Al3PdMg3Ge2 [P-62m], (10-10) surface plane, t_film = 17.5 Å | r²SCAN+rVV10 | vacuum work function 4.0 eV
Ti3Ta2Al2C3 [R3m] | r²SCAN+SOC | electronic DOS in a window of about ±0.4 eV centered on the Fermi energy 0.322 states/eV per atom
ZnCdMg2Se4 [Cm], (010) surface plane, t_film = 8.3 Å | DFT (r2SCAN) | valence band maximum below the vacuum level 6.3 eV
Y8Sb3PTe4 [R-3m] | r²SCAN+SOC | electronic DOS in a window of about ±0.4 eV centered on the Fermi energy 0.389 states/eV per atom